r²SCAN run on Ga3AlBaO7 in P63 finished: Hill shear modulus = 76.80 GPa, Young's modulus (Voigt–Reuss–Hill average) = 197.4 GPa, excess enthalpy over a mechanical mixture of P63/m BaGa4O7 and P63/m BaAl4O7 = -5.815 meV atom⁻¹, Poisson's ratio (Voigt–Reuss–Hill average) = 0.285, polycrystalline longitudinal sound velocity = 6.879 km/s, transverse wave speed cT in a polycrystalline solid = 3.770 km/s